r2SCAN+U run on K3Ce(PO4)2 (P21/m) finished: valence-band separation E_v1 − E_v2 within the VBM spin channel = 0.00 eV, energy separation between the spin-up and spin-down valence-band maxima = 2.27 eV
DFT-r2SCAN run on PbNbF6 (C2/m, #12) finished: cell volume per atom = 19.8 Å³/atom
r2SCAN+rVV10 run on MnSb3 (Im-3, #204) finished: bulk modulus B_0 = 42 GPa
DFT-r2SCAN run on Ca4HfN4 (P-1, #2) finished: r2SCAN E_g w/o SOC = 1.63 eV
DFT-r2SCAN run on MgFe2P2 (I4/mmm) finished: real dielectric function ε_1(633 nm) = 4.5, imaginary part of the dielectric function at 633 nm = 16
DFT-r2SCAN run on Y2NiRh3 (R-3m, #166) finished: formation enthalpy = -0.69 eV/atom
DFT-r2SCAN run on Fr2ZnPb (Cmcm, #63) finished: electric field gradient V_zz at Fr = -7.72 ×10²¹ V/m², francium electric field gradient (EFG) asymmetry parameter = 0.05, electric field gradient V_zz at Zn = -11.7 ×10²¹ V/m², zinc electric field gradient (EFG) asymmetry parameter = 0.39, unsigned quadrupole coupling constant (QCC) of Zn = 34.4 MHz, highest ν_NQR(Zn) = 10.0 MHz
r2SCAN shifted to the HSE06 gap run on Ba6O5Se (C2/m, #12) finished: static refractive index n(0) = 2.01, electronic part of the relative permittivity (ε_el) = 4.03, 589 nm refractive index = 2.07, birefringence in the long-wavelength limit = 0.010, birefringence Δn at 589 nm = 0.013, Abbe number V_d = 19
r2SCAN+rVV10 run on Rb2MgZnCl6 (R-3m) finished: formation enthalpy = -2.05 eV/atom
r2SCAN+rVV10 shifted to the HSE06 gap run on CsTcHBr6 (P-1, #2) finished: index of refraction at 589 nm along a principal axis tilted 41° from a = 2.15, RI at 589 nm (32° from the c axis) = 2.35, principal refractive index at 589 nm (40° from b) = 2.48
DFT-HSE06 run on FeAu2InO6 (C2/c, #15) finished: calculated E_g^dir = 2.31 eV, calculated band gap in the presence of spin-orbit coupling = 2.28 eV
DFT-r2SCAN run on Cr2Fe3Ge2 (R3m, #160) (remark: metallic, and in good metals electrons carry most of the heat) finished: Pugh's ductility index (B/G) = 2.07, longitudinal sound velocity v_L = 5.07 km/s, sound velocity v_T (shear mode) = 2.75 km/s, v_m = 3.07 km/s, Debye temp. = 385 K, minimal lattice thermal conductivity (k_min) = 1.0 W/mK